Computed values

HSE06 hybrid DFT predicts that a fluorine dopant on an oxygen site paired with the germanium vacancy in alpha-quartz germanium dioxide (P3121, No. 152) (remark: a lower state of F_O–v_Ge(+2) may be missing; F_O–v_Ge can rearrange into a lower defect; v_Ge can rearrange into a lower defect) has a binding energy ((F_O–V_Ge)[+2] from F_O[+1] + V_Ge[0] + h⁺, energy released on pairing) of 4.22 eV.

r2SCAN with HSE06 band edges predicts that Mn on Mg's site in MgO (Fm-3m) (in the growth that favours it most) has a defect formation energy at mid-gap of 0.20 eV.

r2SCAN meta-GGA gives a random alloy of ZrxTa1−xC (x = 0.233) (Fm-3m, No. 225) a mixing enthalpy of -15.4 meV per atom, an interaction parameter Ω of -0.172 eV per shared site, a calculated density of 12.42 g/cc and a volume expansion relative to Vegard's rule of -0.4 %.

r2SCAN meta-GGA predicts that the (10-14) surface of CsMgH3 (R-3m) (ending in half a plane of Mg2H2 over 2 H) has an azimuthally averaged tensile surface stress of -0.1 N/m.